First-principles data

I4/mmm titanium trialuminide (001) with an I4_1/amd dimolybdenum nitride (001) overlayer | r²SCAN+rVV10 | W_sep: 3.70 J/m² | shortest interfacial contact distance: 2.11 Å | work function difference (film minus the substrate): -0.60 eV
bilayer FePS3 | r²SCAN+rVV10 (remark: this method failed a lab check: work of separation) | work of separation W_sep: 0.269 J/m²